According to GGA-PBEsol, amorphous Co<sub>35</sub>Ta<sub>65</sub> (a-Co<sub>35</sub>Ta<sub>65</sub>) (quenched from the melt, started from a ferromagnetic spin configuration) (remark: a learned potential made the glass) has a typical d<sub>NN</sub>(Co–Co) of 2.44 Å, a typical distance from Co to its nearest Ta neighbor of 2.41 Å and a typical d<sub>NN</sub>(Ta–Ta) of 2.77 Å.